Simulation summary

Formula & Case & Method & Remark & Result \\
\hline
bare a-HfO2 & bis(ethylbenzene)molybdenum adsorbed, 1.19 nm² cell & transition-state theory on r2SCAN+rVV10 & crowded by its periodic images; one patch of a glass that a learned potential made & molecular desorption activation energy from the local Arrhenius slope at 250 °C 1.50 eV; lg(A/s⁻¹) for desorption of the undissociated molecule, T = 250 °C 18.8; log10 of the molecular desorption rate constant in s⁻¹ at 150 °C 0.9; log10 of the molecular desorption rate constant in s⁻¹ at 250 °C 4.4; log10 of the molecular desorption rate constant in s⁻¹ at 350 °C 6.7; log10 of the molecular desorption rate constant in s⁻¹ at 450 °C 8.3 \\
amorphous SiO2 with 4.1 OH per nm² & MoCl5 adsorbed on a full inhibitor layer of phenol (bound by phenol + OH* → C6H5O* + H2O; 4.1 per nm²), less one molecule per cell,, 1.45 nm² cell & transition-state theory on HSE06-D3(BJ)//r2SCAN+rVV10 & not checked against measurements; one patch of a glass that a learned potential made; the slab has a lower form; with estimated vibrations & molecular desorption activation energy from the local Arrhenius slope at 400 °C 0.66 eV; log10 of the molecular desorption rate constant in s⁻¹ at 250 °C 10.1; log10 of the molecular desorption rate constant in s⁻¹ at 400 °C 11.6; log10 of the molecular desorption rate constant in s⁻¹ at 550 °C 12.5 \\